| compound | symmetry | system | functional | result |
|---|---|---|---|---|
| Li4Sr3P4 | Immm | - | LAK | net magnetic moment μ 0.0 μB/atom |
| tetragonal Ruddlesden-Popper Sr3Hf2O7 | - | - | r²SCAN | ΔE_f -3.5 eV per atom |
| TaNiTe2 (0 1 0) | Pmna | spin polarisation off | r²SCAN+rVV10 | E_vac − E_F 4.4 eV |
| CaNbO4 | P21/c | - | HSE06 with spin-orbit coupling | minimum direct gap minus fundamental gap from HSE06 with spin-orbit coupling 0.00 eV; SOC-induced band gap narrowing (HSE06) 0.01 eV |